Within DFT (PBEsol), strontium lead selenide (SrPb2Se3) in No. 164 is found to have a volume per atom of 29 Å^3/atom. Within hybrid DFT (HSE06), InGa3As2Sb2 in No. 38 (6 GPa) is found to have a volume per atom of 25 Å^3/atom. Within DFT (PBEsol), intermetallic CaNiSn3 in No. 107 is found to have a volume per atom of 23 Å^3/atom. Within MACE-MPA-0 (machine-learned potential), intermetallic CaMgZn2Al in No. 119 is found to have a volume per atom of 21 Å^3/atom. Within hybrid DFT (HSE06), Ga7N2P2As3 in R3m (+0.75% biaxial strain in the (0001) plane) is found to have a volume per atom of 19 Å^3/atom. intermetallic InZn5 in No. 123 was studied in hybrid DFT (HSE06), where its volume per atom equals 17 Å^3/atom. Within hybrid DFT (HSE06), Ca2Au2AsP in No. 156 is found to have a volume per atom of 22 Å^3/atom. Within PET-OMAD-S (machine-learned potential), MgBe2Zn2S5 in R3m is found to have a volume per atom of 18 Å^3/atom.